Simulation summary

Calculations on the (101) surface of α-ZnP2 (P43212) (ending in ZnP over P) with r2SCAN yield a surface energy of 0.96 J/m².
Calculations on a strontium-on-calcium antisite in WCaSr2O6 (No. 87) (at the chemical potential limit most favorable to the defect) with r2SCAN with HSE06 band edges (remark: The perfect crystal gains by a distortion that a defect or a carrier set off in another calculation, so it is probably unstable at 0 K, and these numbers are for the undistorted form) yield a formation energy with Fermi level at valence band top (charge +1) of -0.92 eV and a formation energy with Fermi level at valence band top (charge 0) of 0.34 eV.